Simulation summary

monoclinic S1 Se1 Zr1 (space group Pm), Ta at the Zr position (TaZr) (next to 4 S and 2 Se), 1/8 substitution | GGA-PBEsol (remark: doubtful: it includes the strain energy of another functional's geometry) | substitution energy: 1.79 eV
tetragonal Ni2 Pt1 Ru1 (space group I-4m2) | r²SCAN | theoretical band gap: 0.00 eV
CaMg2Cu4 (space group I4/mmm), (100) surface, 9.9 Å film | LDA (remark: doubtful: it includes the strain energy of another functional's geometry) | surface energy: 1.33 J/m²
tetragonal Fe8 Pt1(100) slab (space group I4/mmm), 17.1 Å slab | vdW-DF2 | magnetic moment: 2.14 μB per atom
orthorhombic H1 N1 Zn2 (space group Fddd) | MS1 (remark: doubtful: the cell isn't fully relaxed) | volume: 10.4 Å³ per atom
hexagonal Cu3 Si1 Ti2(10-10) slab (space group P6_3/mmc), 8.4 Å slab | HSE | theoretical band gap: 0.00 eV
Ag1 Au2 Ge1 Sr1, (010)-oriented film, film thickness ca. 9 Å, Miller indices {100} in the underlying tetragonal lattice, Si substitution at the outermost Ge positions | r²SCAN | work function: 3.56 eV
trigonal Ca2 Sn1 Te3(11-20) slab (space group P-3m1), 6.7 Å slab | LDA (remark: doubtful: it includes the strain energy of another functional's geometry) | surface energy: 0.74 J/m²
hexagonal C2 Ge1 S1 Zr4 (space group P-6m2) | r2SCAN+D3(BJ) | theoretical band gap: 0.00 eV
monoclinic La6 Ru2 Zn1(010) slab (space group C2/m), 7.8 Å slab | r²SCAN | work function: 2.84 eV
orthorhombic As1 Pd2 Sc5 (space group Fmmm), neutral As vacancy (VAs), 32 atoms/cell | rMS-RPBEl | density of states within about 0.4 eV of the Fermi level: 0.906 states/eV per atom
Sr2Ti3O8 (space group C2/m), In substituting for Ti (site 2 of 2), 1 in 6 | r2SCAN+D3(BJ)-ATM | net spin moment of the cell: 1 μB | largest spin moment on one atom: 0.472 μB
monoclinic Al1 In1 N3 Sc1 (space group C2/c) | GGA-PBEsol | electron effective mass: 0.61 electron masses
CdZn2S3 (space group Imm2), In substituting for Cd, 1 in 5 | r²SCAN | lattice constant a: 3.900 Å | lattice constant b: 11.86 Å | lattice constant c: 5.599 Å | mean distance from the doped site to its 4 nearest neighbours: 2.627 Å | change in volume per atom: 1.222 %
cadmium iodide, Ag at the Cd position (AgCd) in a sheet, 1/12 substitution | r²SCAN | net spin moment of the cell: 1 μB | largest spin moment on one atom: 0.180 μB
tetragonal Al1 Fe6 Si1 (space group P4/mmm), Ga at the Si position (GaSi), 1/4 substitution | r²SCAN | density of states within about 0.4 eV of the Fermi level: 0.432 states/eV per atom | spin polarisation near the Fermi level: -20.21 % | net spin moment of the cell: 57.59 μB | largest spin moment on one atom: 2.602 μB
Hf3Ti2S2Se8 (space group C2/m) | rVV10 | density of states within about 0.4 eV of the Fermi level: 0.243 states/eV per atom
rhombohedral Ca1 Pt1 Zn2(11-20) slab (space group R3m), 6.5 Å slab | r²SCAN | mean distance to the nearest neighbour: 2.611 Å | distance between the film's outermost nuclei: 4.777 Å | shortest distance between two atoms: 2.511 Å
Ag2In (space group Pnma), (010) surface, 6.3 Å film | r2SCAN+SOC | work function: 4.04 eV
trigonal Cl6 Cs1 Hg1 Tl1 (space group P312) | GGA-PBEsol (remark: doubtful) | hole mass (harmonic mean over directions): 4.271 m_e
trigonal Ca1 O6 Rh2 (space group P-31m) | HSEsol | largest spin moment on one atom: 0.853 μB
orthorhombic Co1 Mo3 Ni2 Si3(100) slab (space group Imm2), 5.5 Å slab | HSE | work function: 4.68 eV
orthorhombic Hg1 S3 Se3 Zn5 (space group Pmm2), neutral Hg-on-S antisite (HgS) (site 3 of 3), 24 atoms/cell | r²SCAN | mean outward shift of the defect site's first shell of neighbours: 0.072 Å | largest shift of a host atom: 1.338 Å
orthorhombic ordered In0.2Ga0.8Sb(100) slab (space group Imm2), 6.6 Å slab | r²SCAN | mean distance to the nearest neighbour: 2.670 Å | distance between the film's outermost nuclei: 5.151 Å | shortest distance between two atoms: 2.633 Å
tetragonal In1 La2 Zn1(110) slab (space group P4/mmm), 13.3 Å slab | HSE12 (remark: doubtful: it includes the strain energy of another functional's geometry) | surface energy: 0.89 J/m²
monoclinic Co3 Mn2 Ni3 Pt4 (space group P2/m) | r²SCAN | density of states within about 0.4 eV of the Fermi level: 0.850 states/eV per atom | spin polarisation near the Fermi level: -49.79 % | largest spin moment on one atom: 3.697 μB
cubic Cu1 Ni1 Rh1 Zn1 (space group F-43m) | LDA (remark: doubtful: it includes the strain energy of another functional's geometry) | formation energy: -0.08 eV per atom
CaScZnGa (space group F-43m), (110) surface, 4.9 Å film | HSE | work function: 2.79 eV
monoclinic Ag1 Cu2 (space group C2/m), Au at the Ag position (AuAg) (13-fold site), 1/12 substitution | GGA-PBEsol | substitution energy: -0.27 eV
cubic Pd1 Ta3 (space group Pm-3n) | r²SCAN | formation energy: -0.17 eV per atom
cubic C6 Cr23 (space group Fm-3m), Si at the C position (SiC), 1/6 substitution | HSE | density of states within about 0.4 eV of the Fermi level: 0.532 states/eV per atom
tetragonal Ba1 Ir1 Ni1 Si2 (space group I-4m2), Co at the Ni position (CoNi), 1/5 substitution | GGA-PBEsol | substitution energy: -0.11 eV